{"formula": "perovskite modification of LaAlO3", "case": "C2/c film in (111) orientation, strained 0% along both in-plane directions, a ≤ b ≤ c in the pseudocubic basis", "xc": "PBEsol on r2SCAN+rVV10 geometries", "remark": "not checked against measurements; its symmetry isn't settled", "mean Born effective charge of La along a [e]": 4.37, "mean Born effective charge of La along b [e]": 4.47, "mean Born effective charge of La along c [e]": 4.48, "mean Born effective charge of Al along a [e]": 2.92, "mean Born effective charge of Al along b [e]": 2.91, "mean Born effective charge of Al along c [e]": 2.91}
{"formula": "Mo monomer on Ru(0001) with a quarter of the first-layer atoms replaced by In", "xc": "GGA-PBEsol", "remark": "not checked against measurements; the added element's arrangement is assumed", "hopping diffusion barrier in the easiest direction [eV]": 2.124, "barrier for exchange with a surface atom [eV]": 2.352}